First-principles data

AlGaSe₂S [P-3m1, trigonal] was studied in r²SCAN+rVV10, where its volumetric mass density equals 4.31 g/cm3, its E_hull (compound itself excluded from the hull) equals 61 meV atom⁻¹ and its crystal binding energy relative to isolated atoms equals 3.92 eV atom⁻¹. Within r2SCAN, the (111) surface of Y4PdGa12 [Im-3m] is found to have a γ_surf of 1.14 J/m². InZnLiS₃ [R3m, rhombohedral] was studied in r2SCAN, where its magnetization M equals 0.00 Bohr magnetons per atom. Within r2SCAN, Zr8Sn [I4/mmm] is found to have a volumetric mass density of 6.83 g/cm3, an E_hull (compound itself excluded from the hull) of 33 meV atom⁻¹, a crystal binding energy relative to isolated atoms of 5.57 eV atom⁻¹ and a density of states at the Fermi level of 0.99 per eV per atom. CrVP [P-62m, hexagonal] was studied in PBEsol, where its shear modulus μ equals 128 GPa and its elastic modulus (E) equals 328 GPa. ThCdBaTe₄ [Ama2, orthorhombic] was studied in HSE06, where its computed VBM–CBM gap equals 2.16 eV. Pt₃Mn₂HfSb₃ [Imm2, orthorhombic] was studied in r2SCAN, where its maximum atomic magnetic moment μ_max equals 4.27 Bohr magnetons, its μ0M equals 0.56 T, its Fermi-level spin polarization magnitude equals 92 % and its lowest energy among non-FM spin configurations, referenced to FM equals 38 meV per magnetic atom. ZnBeAlPN4 [P21/c] was studied in r2SCAN, where its electronic contribution to the dielectric constant from r2SCAN equals 4.54. PtP4F12 [I-43m] was studied in HSE06, where its computed Eg^dir equals 6.40 eV. Within r2SCAN, Ti₂Zr₂C₃ [C2/m, monoclinic] is found to have a crystal elongation from the Wulff construction of 1.01, an equilibrium crystal shape (ECS) flatness of 1.07, a fractional area of the dominant set of symmetry-equivalent faces on the Wulff polyhedron of 61 %, a Wulff-shape surface energy Σγ_hkl A_hkl/ΣA_hkl of 1.97 J/m², an energy of formation for a particle 5 nanometres in size of -0.691 eV atom⁻¹ and a Wulff crystal sphericity of 0.84. Hf₃Lu₂Si₄ [Pnma, orthorhombic] was studied in r2SCAN, where its compression modulus equals 125 GPa. Within r2SCAN, Al₃Sr₄Ba₂Sb₃O₁₈ [P-3m1, trigonal] is found to have an average volume per atom of 12.5 Å^3/atom. Within r2SCAN, PtCo₃N [Cmcm, orthorhombic] is found to have a ΔHf of 0.12 eV atom⁻¹. P on S's site in RbCuGaAlS4 [C2/c] was studied in r2SCAN, where its width of the acceptor-related luminescence band at room temperature equals 0.33 eV. Within r2SCAN, AlGaZnNi₃ [P4mm, tetragonal] is found to have a shear modulus μ of 56 GPa and an elastic modulus (E) of 151 GPa. Lu7YInAl7O24 [P-1] was studied in PBE0, where its computed VBM–CBM gap equals 7.78 eV. AlBiO₄ [P2/c, monoclinic] was studied in r2SCAN, where its volumetric mass density equals 7.64 g/cm3 and its crystal binding energy relative to isolated atoms equals 4.75 eV atom⁻¹. Al₁₁Ti₅ [C2/m, monoclinic] was studied in r2SCAN, where its shear modulus μ equals 79 GPa and its elastic modulus (E) equals 194 GPa. Within r²SCAN+rVV10, Cu₁₇Na₂ [P4/nmm, tetragonal] is found to have a Wulff-shape surface energy Σγ_hkl A_hkl/ΣA_hkl of 0.63 J/m², a fractional area of the dominant set of symmetry-equivalent faces on the Wulff polyhedron of 72 %, an equilibrium crystal shape (ECS) flatness of 4.8, a crystal elongation from the Wulff construction of 1, a Wulff crystal sphericity of 0.62 and an energy of formation for a particle 5 nanometres in size of 0.146 eV atom⁻¹. Nb₂₉Se₆S₄ [C2/m, monoclinic] was studied in r2SCAN, where its average volume per atom equals 18.9 Å^3/atom. Zr₁₅CuBi₁₆O₅₆ [P1, triclinic] was studied in r2SCAN, where its volumetric mass density equals 7.25 g/cm3 and its crystal binding energy relative to isolated atoms equals 5.71 eV atom⁻¹. Within DD-RSH-CAM with spin-orbit coupling, Na₃H₅Se₄O₁₆ [P-1, triclinic] is found to have a computed VBM–CBM gap of 9.30 eV. Within r2SCAN, Y3N5 [P4/mmm] is found to have a magnetization M of 0.00 Bohr magnetons per atom. The (112) face of ZnCuTi₂Si₂ [Pmn2₁, orthorhombic] was studied in r2SCAN, where its γ_surf equals 1.71 J/m². NbPdTe4 [P4/mcc] was studied in r²SCAN+rVV10, where its shear modulus μ equals 19 GPa and its elastic modulus (E) equals 53 GPa. Within the study of adsorption in HSE06+D4 (starting from r²SCAN's structures), the (100) face of rutile germanium dioxide (slab: large) is found to have an adsorption energy E_ads of OH calculated using HSE06 with the D4 dispersion correction of 1.92 eV. Within RPBE, the (30-1) face of Ta₃HfN₆ [P2₁/m, monoclinic] is found to have a ΔE_H (RPBE) of -0.57 eV, an OH adsorption energy (RPBE) of -1.07 eV and an energy of adsorption of H minus that of OH using the Hammer–Hansen–Nørskov revised PBE (RPBE) functional of 0.49 eV. The neutral Al vacancy in Al₁₇CuBa₇Se₃₂ [P1, triclinic] (aluminum-rich environment) was studied in r2SCAN, where its formation energy E_f equals 0.27 eV. Sc3InO6 [R3] was studied in HSE06, where its computed Eg^dir equals 5.67 eV. Ca16La7AlSb8O48 [P1] was studied in r²SCANh, where its computed VBM–CBM gap equals 4.51 eV. The (112) surface of LaZr2VO8 [I-42m] was studied in r2SCAN, where its γ_surf equals 1.12 J/m². Within r2SCAN, Pd₄Rh₂Co₃ [Cmcm, orthorhombic] is found to have a maximum atomic magnetic moment μ_max of 2.27 Bohr magnetons, a μ0M of 0.96 T, a Fermi-level spin polarization magnitude of 69 % and a lowest energy among non-FM spin configurations, referenced to FM of 17.1 meV per magnetic atom.